1. TS3 (Si–N hydrolysis assisted by H$_3$PO$_4$, Si nitride model cluster Si(NH$_2$)(OH)$_2$-N(SiH$_3$)$_2$, aqueous phase), 3 further explicit waters, etchant at 1 mol/L, associative path; at this point: H transfer: B3LYP-D4/C-PCM Si-N distance (bond to the leaving group) 1.884 Å, magnitude of the imaginary frequency 721 cm-1
2. Sn_S in a penta-PdS$_2$ single layer without substrate: rev-vdW-DF2 (remark: depends on the cell's size; a lower bound, as the guest's own compounds aren't counted; not checked against measurements) formation energy when neutral (S-rich, with Sn from α-Sn) 1.03 eV, formation energy when neutral (Pd-rich, with Sn from α-Sn) 0.74 eV
3. gaseous Sn(vinyl)2, name: divinyltin: ωB97M-V without VV10//ωB97X-D3(BJ) (remark: not checked against measurements) mean static electronic polarizability 14.8 Å³
4. hydroxylated ($\bar{1}$11) surface of monoclinic ZrO$_2$, with 4.5 bridging OH groups per nm², reaction [C5H7O2]* + Ru(tmm)(CO)3 → [C5H7O2]Ru(tmm)(CO)2* + CO (Ru(tmm)(CO)3 = tricarbonyl(trimethylenemethane)ruthenium) at a full inhibitor layer of acetylacetone (enol) (bound by Hacac + OH* → C5H7O2* + H2O; 3.0 per nm²), 1.33 nm² supercell: rev-vdW-DF2//r2SCAN+rVV10 (remark: not checked against measurements; from a constrained structure, not a true saddle) transition-state energy (relative to the separated reactants) 4.74 eV, activation barrier (from the adsorbed state) 5.16 eV
5. reaction BC* → B* + C* on Si-terminated IrSi(011) (axes b < a < c): optB88-vdW//rev-vdW-DF2 (remark: the same calculation in rev-vdW-DF2 missed its lab check; the surface itself rearranges) activation barrier from the adsorbed reactant 1.76 eV
6. AbbA BccB stacking configuration of a parallel InSe bilayer, site letters run upward, cations lowercase and anions uppercase, doped between two symmetric gate electrodes, Fermi statistics at 300 K, nuclei fixed: rev-vdW-DF2 with spin-orbit coupling (remark: not checked against measurements) share of the carriers on layer 1 from the bottom with 0.3×10¹³ electrons per cm² 0.48, share of the carriers on layer 2 from the bottom with 0.3×10¹³ electrons per cm² 0.52, share of the carriers on layer 1 from the bottom with 1×10¹³ electrons per cm² 0.49, share of the carriers on layer 2 from the bottom with 1×10¹³ electrons per cm² 0.51, share of the carriers on layer 1 from the bottom with 3×10¹³ electrons per cm² 0.49, share of the carriers on layer 2 from the bottom with 3×10¹³ electrons per cm² 0.51
7. amorphous In-Zn-O with In:Zn = 5:1, In atom (neighbours O at 2.06, 2.10, 2.12, 2.27 and 2.42 Å; nearest metal In at 3.24 Å; 2.0 Å from the defect) at an O vacancy (charge +1; the missing O was bonded to 3 In; nearest metals In at 1.9 Å, In at 2.0 Å, In at 2.1 Å, In at 3.5 Å and In at 3.8 Å): HSE06 on r2SCAN geometries (remark: a learned potential made the glass; it may ionize in a larger cell; this form is never the stable one in HSE06) net s spin on the atom (in its PAW sphere) 0.037 electrons, net p spin on the atom (in its PAW sphere) 0.024 electrons, net d spin on the atom (in its PAW sphere) 0.009 electrons
8. gaseous Ir(NH2)⁺, cation of: amidoiridium: ωB97M-V//ωB97X-D3(BJ) ground-state spin multiplicity 4
9. HCOOH* on CO-precovered Ru(0001), 5.9 CO nm⁻², surface cell area 1.02 nm²: rev-vdW-DF2 (remark: this method missed its lab check on clean surfaces) adsorption energy (negative if bound) -1.05 eV, change in adsorption energy from the clean surface (positive if weaker) -0.21 eV
10. reaction Ir(EtCp)(chd)* → Ir(chd)* + (EtCp)* on Ir(111), chd: 1,3-cyclohexadiene: rev-vdW-DF2 (remark: DFT didn't follow the whole path; the saddle is mainly another motion than the bond's breaking) Ir-C distance in the transition state (breaking bond) 2.13 Å, magnitude of the transition state's imaginary frequency (rigid slab) 33 cm-1, net Bader charge on the adsorbate in the transition state 0.13 e, zero-point correction to the forward barrier -0.13 eV
11. interstitial O in non-crystalline In-Ga oxide of metal ratio In:Ga = 1:5, at a site where it rests at charge 0 as a peroxide ion, with O bonded to Ga at 1.94 Å, Ga at 1.95 Å, and O bonded to Ga at 1.94 Å: DD-PBE0 (remark: a learned potential made the glass; not checked against measurements, and a related check on crystals missed; a single hole may be bound too weakly; one site in one model; includes a lasting rearrangement of the glass) transition level below conduction band (-1/-2) 2.23 eV, transition level above valence band (-1/-2) 1.75 eV
12. Al2 Au1 (Fm$\bar{3}$m, no. 225), nitrogen interstitial, lowest-energy site, N coordinated by 4 Al and 1 Au, N from NH$_3$ with H$_2$ as by-product: r2SCAN (remark: not checked against measurements) solution energy (without zero-point energy) 2.35 eV, solution energy (with zero-point energy) 1.91 eV